Simulation summary

- alpha-NaAlO₂, +1% strain applied along the [11̄00] axis: DFT (r2SCAN) calculated band gap 5.82 eV
- VReS4, sheet, +1% biaxial strain in its plane: BLYP calculated band gap 0.91 eV